DFT results

| formula | case | method | remark | result |
|---|---|---|---|---|
| Si-Ge bond breaking by H2O in the water-solvated Si(GeH3)(OH)2-GeH3 cluster model of SiGe | microsolvated by 6 additional waters, in pure water, associative channel | r2SCAN-D4/SMD//B3LYP-D4 | this method missed its lab check; in ωB97M-V/SMD it lies below a neighboring minimum, so is no barrier from that side | Gibbs free energy of TS3 (H transfer) relative to the separated reactants at 25 °C 20.5 kJ mol⁻¹ |
| breaking of the silicon–nitrogen bond of Si(CH2SiH3)(OH)2-NHSiH3, a cluster mimicking SiCN, by the F⁻ anion with the NH4⁺ cation in water | 3 extra explicit H2O, [preassociated etchant] = 1 M, associative mechanism | ωB97M-V/C-PCM//B3LYP-D4 | this method missed its lab check; in ωB97M-V/SMD it lies below a neighboring minimum, so is no barrier from that side | Gibbs free energy of TS3 (H transfer) relative to the separated reactants at 25 °C 39.5 kJ mol⁻¹; ΔG(isolated reactants → Si–N cleavage TS4) at 25 °C 43.9 kJ mol⁻¹ |
| hydrolytic cleavage of the germanium–oxygen bond of the GeO model compound Ge(OH)-OGeOH by H3O⁺ in aqueous acid | 3 additional explicit water molecules, 1 M etchant, associative mechanism | r2SCAN-D4/SMD//B3LYP-D4 | this method missed its lab check; in ωB97M-V/SMD it lies below a neighboring minimum, so is no barrier from that side | Gibbs free energy of TS3 (Ge-O bond formation) relative to the separated reactants at 25 °C 18.2 kJ mol⁻¹; ΔG(isolated reactants → Ge–O cleavage TS4) at 25 °C 11.6 kJ mol⁻¹ |
| H3PO4-promoted aqueous hydrolysis of the B–O bond in the borosilicate glass model cluster B(OH)F–OSi(OH)3 | 3 additional explicit water molecules, 1 M etchant, associative mechanism | ωB97M-V/SMD//B3LYP-D4 | this method missed its lab check | Gibbs free energy of TS3 (H transfer) relative to the separated reactants at 25 °C 35.8 kJ mol⁻¹; G_rel of the 3rd intermediate (adduct, T = 25 °C, zero at isolated reactants) 25.1 kJ mol⁻¹ |
| the aqueous cleavage of the Si-N bond of Si(NHSiH3)3-NH2 (a cluster model of silicon nitride) by HO2⁻ (keeping its O-O bond) | 3 further explicit waters, etchant at 1 mol/L, associative path | ωB97M-V/SMD//B3LYP-D4 | this method missed its lab check; in ωB97M-V/SMD it lies below a neighboring minimum, so is no barrier from that side | G_rel of the 3rd TS (Si-N bond-breaking step, T = 25 °C, zero at isolated reactants) 8.0 kJ mol⁻¹ |
| aqueous-phase oxidation of In(OH)2(H2O)-AsH2 (a model cluster for InAs) with H2O2 at the In-As bond | microsolvated by 4 additional H2O, c(etchant) = 1 mol/L, oxidation in multiple steps | ωB97M-V/SMD//B3LYP-D4 | this method missed its lab check; the vibrations don't confirm a saddle; includes the metal's uptake of water; the metal may hold too few waters | G_rel of the 3rd TS (In-As bond-breaking step, T = 25 °C, zero at isolated reactants) -269.6 kJ mol⁻¹ |
| cleavage of the Si–O bond by aqueous HF2⁻ in the SiF3-OSi(OH)3 cluster model of SiO2 | 6 additional explicit water molecules, 1 M etchant, associative mechanism | ωB97M-V/SMD//B3LYP-D4 | this method missed its lab check; in ωB97M-V/SMD it lies below a neighboring minimum, so is no barrier from that side | Gibbs free energy of TS3 (H transfer) relative to the separated reactants at 25 °C -45.5 kJ mol⁻¹ |
| HF-mediated Hf–O bond scission in the HfO2 model cluster Hf(OH)3-OHf(OH)3 in water | without additional explicit water molecules, etchant 1 mol L⁻¹, route in which the metal binds the incoming group first | ωB97M-V/SMD//B3LYP-D4 | this method missed its lab check; in ωB97M-V/SMD it lies below a neighboring minimum, so is no barrier from that side; includes the metal's uptake of water; the metal may hold too few waters; forms with a further bridge, which can be much lower, were left out | G_rel of the 3rd TS (Hf-O bond-breaking step, T = 25 °C, zero at isolated reactants) -22.7 kJ mol⁻¹ |
| breaking of the Hf–O bond in the HfO2 model compound Hf(OH)3-OHf(OH)3 by the HO2⁻ ion (its O–O bond remaining unbroken) under aqueous conditions | microsolvated by 3 extra waters, 1 mol/L etchant, metal binds the entering ligand first | LC-ωPBE-D3(BJ)/SMD//B3LYP-D4 | this method missed its lab check; in ωB97M-V/SMD it lies below a neighboring minimum, so is no barrier from that side; includes the metal's uptake of water; the metal may hold too few waters; forms with a further bridge, which can be much lower, were left out | Gibbs free energy of TS3 (H transfer) relative to the separated reactants at 25 °C -150.6 kJ mol⁻¹ |
| HF/H3PO4-induced Si–N scission in Si(CH3)2(NH2)-NHSiH3 (a cluster mimicking SiCN) in aqueous medium | 3 extra explicit H2O, [preassociated etchant] = 1 M, associative mechanism | LC-ωPBE-D3(BJ)/SMD//B3LYP-D4 | this method missed its lab check; the vibrations don't confirm a saddle | G_rel of the 3rd TS (Si-N bond-breaking step, T = 25 °C, zero at isolated reactants) -27.3 kJ mol⁻¹ |
| aqueous HF/H3PO4 etching of the Si–O bond of Si(OH)3-OB(OH)2 (borosilicate glass cluster model) | 3 extra explicit H2O, [preassociated etchant] = 1 M, associative mechanism | ωB97M-V/C-PCM//B3LYP-D4 | this method missed its lab check; in ωB97M-V/SMD it lies below a neighboring minimum, so is no barrier from that side | Gibbs free energy of TS3 (H transfer) relative to the separated reactants at 25 °C 10.9 kJ mol⁻¹; ΔG(isolated reactants → Si–O cleavage TS4) at 25 °C 20.2 kJ mol⁻¹ |
| aqueous Ge(OH)-OGeOH + HF + H3O⁺ reaction (Ge–O cleavage, GeO cluster model) | 3 extra explicit H2O, [preassociated etchant] = 1 M, associative mechanism | PBE0-D3(BJ)/SMD//B3LYP-D4 | this method missed its lab check; in ωB97M-V/SMD it lies below a neighboring minimum, so is no barrier from that side | Gibbs free energy of TS3 (H transfer) relative to the separated reactants at 25 °C -38.9 kJ mol⁻¹ |